Within binary-encounter-Bethe (BEB) theory on G0W0 levels//ωB97X-D3(BJ), gaseous TiCpBr3 (name: tribromo(cyclopentadienyl)titanium) (remark: not checked against measurements) is found to have a k_ion (Maxwellian electrons, kBT = 2 eV) of 1e-15 m³/s, a k_ion (Maxwellian electrons, kBT = 3 eV) of 7.9e-15 m³/s, a k_ion (Maxwellian electrons, kBT = 5 eV) of 4.7e-14 m³/s and a k_ion (Maxwellian electrons, kBT = 10 eV) of 2.2e-13 m³/s.

BeTe (F-43m) (in shear on (111) along [-1-12], other stresses relaxed) was studied in r²SCAN, where its minimum phonon frequency over q-points commensurate with a small supercell at a shear strain of 28% (excluding acoustic modes at Γ, imaginary given as negative) equals 1.68 THz.